K2AgZnBr5 in Cmc2_1
functional: r²SCAN+rVV10
E_above_hull: 24 meV per atom
cohesive energy (E_coh): 2.88 eV atom⁻¹
theoretical density: 4.14 g/cm3

Na6Au7Cd16 in Fm-3m
functional: r2SCAN meta-GGA
average atomic basin volume of sodium from Bader analysis: 10.6 Å³
average atomic basin volume of gold from Bader analysis: 27.2 Å³
average atomic basin volume of cadmium from Bader analysis: 23.8 Å³

EuGe3I8 in P3m1
functional: r²SCAN+rVV10
magnitude of the Eu spin magnetic moment with spin-orbit coupling: 6.88 Bohr magnetons
total spin mag. moment incl. SO coupling: 6.98 μB per formula unit

FeCoNi2 in I4/mmm
functional: r2SCAN meta-GGA
electric field gradient (EFG) Vzz at iron nuclei: 0.24 ×10²¹ V/m²
EFG asymmetry (Fe): 0.00
electric field gradient (EFG) Vzz at cobalt nuclei: -2.50 ×10²¹ V/m²
EFG asymmetry (Co): 0.00
magnitude of the Co quadrupole coupling constant: 25.4 MHz
highest ν_NQR(Co): 5.45 MHz

Sr2PtAgSn2 in Pmc2_1
functional: r2SCAN meta-GGA
ωp: 3.22 eV
Fermi velocity vF (rms): 4.61 ×10⁵ m/s
ρλ: 24.0 ×10⁻¹⁶ Ω m²
smallest principal plasma frequency: 2.56 eV
ħω_p (max): 3.95 eV
electrical resistivity times electron mean free path (ρ·λ) for transport along the best axis: 15.8 ×10⁻¹⁶ Ω m²

SrAgAs in P6_3/mmc
functional: r2SCAN meta-GGA
energy separation between the two highest valence bands: 0.00 eV

Zr6NiS2 in P-62m
functional: r2SCAN meta-GGA
imaginary part of the interband dielectric function at 3 eV: 14
imaginary part of the interband dielectric function at 5 eV: 9.0

KPbCuCl6 in C2
functional: r²SCAN+rVV10
E_above_hull: 94 meV per atom
cohesive energy (E_coh): 3.00 eV atom⁻¹
theoretical density: 3.39 g/cm3
spin-orbit-corrected formation energy per atom: -1.188 eV atom⁻¹

YPd4GaAl2 in R-3m
functional: r2SCAN meta-GGA
Ga 4p PDOS per atom integrated over occupied states: 2.1
DOS-weighted average of E − EF over occupied Ga 4p states: -4.62 eV
Al 3p PDOS per atom integrated over occupied states: 2.2
DOS-weighted average of E − EF over occupied Al 3p states: -3.34 eV

PrNi2Si2 in I4/mmm
functional: r2SCAN meta-GGA
spectral reflectance R(λ) at 450 nm: 38 %
spectral reflectance R(λ) at 550 nm: 33 %
spectral reflectance R(λ) at 633 nm: 42 %
spectral reflectance R(λ) at 650 nm: 44 %

La4RhPtBr2 in P2/m
functional: r²SCAN+rVV10
La 5d PDOS at EF (states/eV/La atom): 0.85
La 4f PDOS at EF (states/eV/La atom): 0.11
Rh 4d PDOS at EF (states/eV/Rh atom): 0.062
Pt 5d PDOS at EF (states/eV/Pt atom): 0.037
Br 4p PDOS at EF (states/eV/Br atom): 0.038

Y7AsP5 in Cmcm
functional: r2SCAN meta-GGA
electric field gradient (EFG) Vzz at arsenic nuclei: 7.68 ×10²¹ V/m²
EFG asymmetry (As): 0.59
magnitude of the As quadrupole coupling constant: 57.8 MHz
highest ν_NQR(As): 30.5 MHz